r2SCAN meta-GGA predicts that cleavage fracture on (01-12) planes in Ni2Al3 (space group No. 164) (Ni2Al3-type, both surfaces terminated by Ni and Al, cut at an interlayer spacing of 1.83 Å) (remark: the indices depend on the axes' setting, which may be turned 180° about c from the usual one) has a decohesion stress at 0.15 Å opening without atomic relaxation of 14.5 GPa, a decohesion stress at 0.3 Å opening without atomic relaxation of 23.0 GPa, a decohesion stress at 0.45 Å opening without atomic relaxation of 27.2 GPa, a decohesion stress at 0.6 Å opening without atomic relaxation of 28.3 GPa, a decohesion stress at 0.8 Å opening without atomic relaxation of 26.6 GPa and a decohesion stress at 1.05 Å opening without atomic relaxation of 22.6 GPa.